Task: estimate the DFT (r2SCAN) result for Pt_Ag in Sc2IrAg in P4/mmm (1 in 8).
Answer: average DOS within approximately ±0.4 eV of the Fermi level 0.544 states/eV per atom

Q: What does HSEsol give for Ga substituting for Zn in Ti3WZn2 in P4/mmm (1 in 8)?
A: The average DOS within approximately ±0.4 eV of the Fermi level is 0.560 states/eV per atom.

Task: estimate the rev-vdW-DF2 result for WAs2 in C2/m.
Answer: average DOS within approximately ±0.4 eV of the Fermi level 0.417 states/eV per atom

Task: estimate the hybrid DFT (HSE06) result for V_Mg^{0} in MgTi2C in R-3m (28-atom cell) (remark: doubtful: the average over energy may be far from the value at the Fermi level itself, and can even change the other way).
Answer: average DOS within approximately ±0.4 eV of the Fermi level 0.341 states/eV per atom

Q: What does vdW-DF-cx give for Cd_Cu in La4CuZn in P4/mmm (1 in 4)?
A: The average DOS within approximately ±0.4 eV of the Fermi level is 1.302 states/eV per atom.

Q: What does SCAN+rVV10 give for Ta substituting for V in VW2Si6 in I4/mmm (1 in 4)?
A: The average DOS within approximately ±0.4 eV of the Fermi level is 0.230 states/eV per atom.

Task: estimate the DFT (LDA) result for Ti5IrGa2 in I4/mmm.
Answer: average DOS within approximately ±0.4 eV of the Fermi level 0.882 states/eV per atom

Q: What does DFT (LDA) give for Ti substituting for Sc in ScS in P63/mmc (1 in 18)?
A: The average DOS within approximately ±0.4 eV of the Fermi level is 0.623 states/eV per atom, the total magnetic moment per cell is 0.002 μ_B and the maximum local spin moment is 0.001 μ_B.